With r2SCAN+rVV10, we obtain for ScZrTiOs$_3$ in P4mm, #99 (partner: MgO(001)) an interfacial adhesion work with MgO(001) computed using r2SCAN+rVV10 of 2.74 J m-2.